Al3PdSr in Pnma, #62
functional: r²SCAN
bare intraband plasma frequency ħω_p: 3.64 eV
lowest unscreened intraband plasma energy over electric-field directions: 2.77 eV
lowest volume plasmon energy Ep: 13.29 eV
Q_LSP (−ε′/ε″) at 633 nm: 0.09
total solar absorptance of an opaque surface: 40 %
daylight transmission at 10 nm thickness: 26 %

Mn3O12P3Sr in Imma, #74
functional: HSE06
calculated minimum direct energy gap: 1.68 eV